Simulation summary

Ga-Zn-O in the amorphous phase (Ga:Zn at. ratio 1:1), O atom (bonded to 2 Ga and 1 Zn; 2.98 Å from the defect) at interstitial H (charge +1; as a hydroxyl; nearest metals Ga at 2.3 Å, Ga at 2.3 Å, Zn at 2.4 Å, Ga at 2.7 Å and Zn at 3.0 Å)
functional: LAK on r²SCAN geometries
remark: such values missed their lab check; a learned potential made the glass; includes a lasting rearrangement of the glass
¹⁷O QCC (C_Q): 3.79 MHz

amorphous indium gallium zinc oxide with an atomic ratio of In:Ga:Zn = 1:4:1, O atom (bonded to 2 Ga and 1 Zn; 3.91 Å from the defect) at interstitial H (charge -1; as a hydroxyl; nearest metals Ga at 2.3 Å, Ga at 2.4 Å, Ga at 2.6 Å, Ga at 2.7 Å and Ga at 2.8 Å)
functional: DFT (r2SCAN)
remark: such values missed their lab check; a learned potential made the glass; metals trap two of the electrons, and in HSE06 such forms are almost never as stable as charge +1; includes a lasting rearrangement of the glass
¹⁷O QCC (C_Q): 5.59 MHz
ηQ: 0.25